DFT results

Formula  Symmetry  System  Method  Result
CeThO4  R-3m  -  HSE06 hybrid DFT  calculated band gap E_g 3.64 eV
Cd2SbBr2  P21  -  r2SCAN+D4  E_f -0.66 eV/atom
YHf2Au7(001)  P4/nmm  -  r2SCAN meta-GGA  surface energy per unit area 1.09 J/m2
Zr2CO  P63/mmc  -  r2SCAN meta-GGA  bulk elastic modulus 211 GPa
NiCuAs2(10-11)  P-3m1  no spin  r2SCAN meta-GGA  surface energy per unit area 1.06 J/m2
Ta3Au2C2  R-3m  -  r2SCAN meta-GGA  ⟨γ⟩_Wulff 1.55 J/m2; Wulff area ratio A_{hkl}/A_total for the dominant form 40 %; flatness of the equilibrium crystal habit 1.35; elongation of the crystal's equilibrium form 1; Wulff crystal sphericity 0.86; formation energy E_f of 5 nm NPs -0.296 eV/atom
Pt3AgSn4  P63/mmc  -  r2SCAN meta-GGA  atomic volume 20.9 Å^3/atom
Rb2ZnCl4(011)  Pnma  -  r2SCAN+rVV10  surface energy per unit area 0.25 J/m2